zinc oxide, As$_{\mathrm{O}}$, charge 0, spin 1/2, about Cs symmetry, nucleus: Zn with 3 O at 1.95 to 1.97 Å and 1 As at 2.33 Å, 2.33 Å from the atom with the most spin; HSE06 hybrid DFT; eQV_zz/h (⁶⁷Zn) 11.9 MHz; asymmetry parameter η 0.50; spin density integrated over the atom's Voronoi cell 0.044 electrons; local s-channel spin population (PAW-sphere projection) 0.003 electrons; local p-channel spin population (PAW-sphere projection) 0.012 electrons; integrated d spin density inside the atomic PAW sphere 0.013 electrons
IGZO in No. 10, vanadium dopant on a gallium site, Ga and Zn ordered in rows, charge +1, spin 1/2, about Cs symmetry, nucleus: Zn with 4 O at 1.96 to 2.02 Å, 3.25 Å from the atom with the most spin, mean of 2 alike; r2SCAN on HSE06 geometries; eQV_zz/h (⁶⁷Zn) -7.54 MHz; spin density integrated over the atom's Voronoi cell 0.003 electrons